{"compound": "tetragonal lead titanium oxide", "space_group": "No. 99", "system": "neutral vacant Pb site, (001) biaxial strain ε = +2%, 40-atom cell, relative to the pure elements", "method": "GGA-PBE", "remark": "doubtful: it includes the strain energy of another functional's geometry", "formation energy E_f [eV]": 4.25}
{"compound": "HfSi4Ti", "space_group": "No. 11", "method": "GGA-PBE", "remark": "doubtful: it includes the strain energy of another functional's geometry", "E_form [eV per atom]": -0.54}
{"compound": "AlGaPSb(11-20)", "space_group": "No. 156", "system": "8.2 Å thick film", "method": "LAK", "EA [eV]": 3.66}
{"compound": "Y2TaNbO8", "space_group": "C2", "system": "neutral Nb-on-Y antisite (site 1 of 2), 24-atom cell, from the pure elements", "method": "GGA-PBEsol", "formation energy E_f [eV]": 5.43}
{"compound": "HfSnPtSe6", "space_group": "P3m1", "method": "r2SCAN+D3(BJ)", "calculated widest band gap in the vicinity of the Fermi level [eV]": 0.345, "calculated E_gap (HOMO-LUMO) [eV]": 0.345}
{"compound": "AsCd2Cl", "space_group": "No. 156", "method": "PET-MAD-S 1.6 (machine-learned potential)", "elastic tensor component C44 [GPa]": 6.79, "Poisson's ratio νH in the Hill approximation": 0.352, "vL (polycrystal) [km s⁻¹]": 3.091, "S-wave velocity of the polycrystalline material [km s⁻¹]": 1.476, "Debye temperature from elastic wave velocities [K]": 160.2}
{"compound": "Co2ZnGe", "space_group": "Fm-3m", "system": "(110) surface, 8.0 Å film", "method": "GGA-PBE", "E_vac − EF [eV]": 4.84}
{"compound": "BaEu3O4", "space_group": "Pm-3m", "method": "MACE-MPA-0 (machine-learned potential)", "mean atomic volume [A^3/atom]": 18.1}